Calculated properties

r²SCAN predicts that Li<sub>6</sub>Ge<sub>2</sub>O<sub>7</sub> in P2<sub>1</sub>/c has a bulk modulus of 82 GPa. r²SCAN gives the La-Mg-Al compound LaMgAl<sub>4</sub> in P6/mmm a bulk modulus of 67 GPa. r²SCAN gives Be<sub>2</sub>GeSiN<sub>4</sub> in I-4 a bulk modulus of 223 GPa. r²SCAN gives Y<sub>8</sub>P<sub>3</sub>NSe<sub>4</sub> in R-3m a bulk modulus of 91 GPa. r²SCAN predicts that NpAsSe in P2<sub>1</sub>/m has a bulk modulus of 68 GPa. r²SCAN gives the Yb-Au compound YbAu<sub>2</sub> in I4/mmm a bulk modulus of 87 GPa. r2SCAN+rVV10 gives Pd<sub>2</sub>Se<sub>3</sub>S in C2/m a bulk modulus of 60 GPa. r²SCAN predicts that the Ti-V-Pt compound Ti<sub>3</sub>V<sub>3</sub>Pt<sub>2</sub> in Pmm2 has a bulk modulus of 186 GPa. r²SCAN predicts that CuScSnS4 in Imma has a bulk modulus of 80 GPa. r²SCAN gives Y<sub>2</sub>Pt<sub>4</sub>GeSi<sub>3</sub> in P-4m2 a bulk modulus of 162 GPa. r2SCAN+rVV10 gives C7H5N4Tl in C2/c a bulk modulus of 17 GPa. r²SCAN gives xenotime-type scandium orthoarsenate a bulk modulus of 162 GPa. r2SCAN+rVV10 gives C<sub>10</sub>H<sub>18</sub>MgN<sub>12</sub>O<sub>6</sub> in P-1 a bulk modulus of 24 GPa. r²SCAN predicts that the Ta-Ga compound Ta<sub>5</sub>Ga<sub>3</sub> in I4/mcm has a bulk modulus of 196 GPa. r²SCAN predicts that Ti4PdC2 in Cmcm has a bulk modulus of 192 GPa. r²SCAN predicts that Na<sub>2</sub>Tl<sub>2</sub>B<sub>10</sub>O<sub>17</sub> in C2/c has a bulk modulus of 24 GPa. r²SCAN gives K<sub>2</sub>Ge<sub>4</sub>O<sub>7</sub> in P-3m1 a bulk modulus of 57 GPa. r²SCAN gives Ba2Au3InGa4 in P-4m2 a bulk modulus of 65 GPa. r²SCAN predicts that titanium niobium germanide (Ti<sub>3</sub>Nb<sub>3</sub>Ge<sub>2</sub>) in R32 has a bulk modulus of 155 GPa. r²SCAN gives Ba3CaAl8 in R3m a bulk modulus of 47 GPa. r²SCAN gives La2CuN2F2 in I4/mmm a bulk modulus of 127 GPa. r²SCAN predicts that the Ba-Sr-Au compound Ba<sub>3</sub>Sr<sub>3</sub>Au<sub>4</sub> in Amm2 has a bulk modulus of 29 GPa. r²SCAN gives strontium zirconium titanium oxide (Sr<sub>2</sub>ZrTiO<sub>6</sub>) in Fm-3m a bulk modulus of 178 GPa. r²SCAN gives Ge5Se6 in C2/m a bulk modulus of 38 GPa. r²SCAN gives strontium calcium niobium oxide (Sr<sub>2</sub>CaNbO<sub>6</sub>) in P2<sub>1</sub>/c a bulk modulus of 115 GPa. r²SCAN predicts that the Mn-Ga compound Mn<sub>5</sub>Ga in Cmmm has a bulk modulus of 83 GPa. r²SCAN predicts that SrNi<sub>2</sub>B<sub>2</sub>C in I4/mmm has a bulk modulus of 151 GPa. r²SCAN gives the Sc-Mn-Zn compound Sc<sub>2</sub>MnZn in P4/mmm a bulk modulus of 71 GPa. r²SCAN gives barium neodymium molybdenum oxide (BaNd<sub>2</sub>Mo<sub>4</sub>O<sub>16</sub>) in C2/c a bulk modulus of 52 GPa. r²SCAN gives the Ti-Pd-In compound Ti<sub>6</sub>PdIn in Pm-3 a bulk modulus of 119 GPa. r2SCAN+U gives hafnium vanadium oxide (HfV<sub>2</sub>O<sub>6</sub>) in C2/m a bulk modulus of 77 GPa. r²SCAN gives rubidium yttrium copper sulfide (RbY<sub>2</sub>CuS<sub>4</sub>) in Cmcm a bulk modulus of 58 GPa.